Calculations on LiCaZn4Ga2Al2 in C222 with LDA yield a calculated band gap of 0.00 eV. With LDA, we obtain for GaAl3As2BiSb in Cm a calculated band gap of 0.17 eV. With r²SCAN, we obtain for AgBa2O3 in Immm a calculated band gap of 0.00 eV. Calculations on RhWO4 in Cmmm with HSE06 yield a calculated band gap of 0.00 eV.